| crystal | symmetry | system | method | remark | result |
|---|---|---|---|---|---|
| 4H-silicon carbide | - | interstitial O atom adjacent to an interstitial H atom, 4H polytype, charge -1, Cs symmetry, atom: the defect's H, with 3 Si as neighbours | r²SCAN | the structure may be metastable in r2SCAN | ωE (stiffest axis, all other atoms clamped) 2117 cm⁻¹; Einstein wavenumber along the intermediate principal axis (all other atoms fixed) 1419 cm⁻¹; Einstein wavenumber along the softest principal axis (all other atoms fixed) 1325 cm⁻¹ |
| Hf(NMe2)4 adsorbed on β-Si3N4(0001) with 6.0 OH and 6.0 NH per nm² | - | coverage 0.67 per nm², intact | RPA@PBEsol//r2SCAN+rVV10 | not checked against measurements; the surface is metastable, as it has a lower form; at best metastable, as a reacted form is lower in r2SCAN+rVV10 | Ead (negative values indicate attraction to the surface) -0.68 eV |
| bare In0.5Ga0.5As(110) | - | etch step *AsH2 + *AsH → *As + AsH3(g) (AsH3 forming from AsH2 and a neighbouring AsH; once the site has reacted with 3 HF), 1.46 nm² cell | r2SCAN+rVV10 | not checked against measurements; a higher saddle may lie on the way; the alloy is an ordered stand-in; the initial surface may have a lower form; the saddle covers only a later part of the step; the saddle covers only part of the step | reverse barrier from the adsorbed products 0.21 eV |
| AsH₃ on α-quartz SiO₂(0001) with 9.7 geminal silanols per nm² | - | coverage 0.70 per nm², intact | HSE06-D3//r2SCAN+rVV10 | the same calculation in r2SCAN+rVV10 missed its lab check | Ead (negative values indicate attraction to the surface) -0.27 eV |
| H loss from adsorbed NH₃ to give NH₂* and H* on Ru(0001) after preadsorption of 1.3 C5H5 per nm² | - | 1.59 nm² cell | harmonic transition-state theory on optB88-vdW//rev-vdW-DF2 | the same calculation in rev-vdW-DF2 missed its lab check on clean surfaces' barriers; any barrier to entering the layer is left out | log10 of the reactive sticking coefficient at 300 °C, neglecting site blocking by the layer -3.3 |
| amorphous phase of InGaZnO₄ (3 K/ps quench) | - | Ga atom (bonded to 4 O; 3.48 Å from the defect) at an O vacancy holding one H (charge -1; as H on metal; the missing O was bonded to 3 Ga; nearest metals Ga at 1.9 Å, Ga at 2.4 Å, Ga at 2.5 Å, Ga at 2.7 Å and Zn at 3.4 Å) | HSE06 on r2SCAN geometries | such values missed their lab check; a learned potential made the glass; it may ionize in a larger cell; metals trap two of the electrons, and in HSE06 such forms are almost never as stable as charge +1 | quadrupole interaction constant C_Q of the ⁷¹Ga nucleus 21.7 MHz |
| sphalerite zinc telluride | - | As on the Zn site, with the pure elements as reservoirs | HSE06 | not checked against measurements | midgap formation energy 3.04 eV; defect charge state q (EF at midgap) 1 e; energy of formation for net charge +1 with the electron chemical potential at the VBM 1.88 eV; energy of formation for net charge 0 with the electron chemical potential at the VBM 3.14 eV; energy of formation for net charge -1 with the electron chemical potential at the VBM 4.62 eV; energy of formation for net charge -3 with the electron chemical potential at the VBM 9.00 eV |
| V₈C₇ | P4₃32, cubic | - | r2SCAN+rVV10//rev-vdW-DF2 | not checked against measurements | ΔEf -0.67 eV atom⁻¹ |
| Zr₄Al₃ | P6/mmm, hexagonal | Zr-site vacancy, the 2d Zr site | r2SCAN + dilute-defect thermodynamics | not checked against measurements | effective energy of formation of the defect at low temperature, stoichiometric crystal 3.74 eV |
| Si | Fd-3m | interstitial O at the Frank partial of interstitial type, Burgers vector 1/3⟨111⟩, line along ⟨110⟩, fault plane (111), core structure: 5/7 ring, with every atom fourfold, one defect per 15.4 Å of line | r²SCAN | - | nearest-neighbor distance of O in bulk, q = 0 1.61 Å; net charge on the oxygen atom from Löwdin population analysis, for the bulk defect with total charge 0 -0.81 e; bulk defect relaxation volume (q = 0) 12.3 Å3 |
| 180° domain wall on the (010) plane of Pca2_1 ZrO₂ | - | with the tetragonal pattern reversed and the polar layers in register, which is locally Pbca, at +1% biaxial strain across the polar axis | HSE06 on r2SCAN+rVV10 geometries | not checked against measurements | domain wall formation energy per unit area 24.9 mJ/m²; barrier for the whole wall to move one step with oxygen crossing the cation plane 240.2 mJ/m² |
| Mo(CH3NCH2) adsorbed on Mo/Si-terminated tetragonal MoSi2(110) | - | - | r2SCAN+rVV10//rev-vdW-DF2 | the same calculation in rev-vdW-DF2 missed its lab check | formation energy relative to Mo(s), CH₄(g), NH₃(g) and H₂(g) 3.22 eV |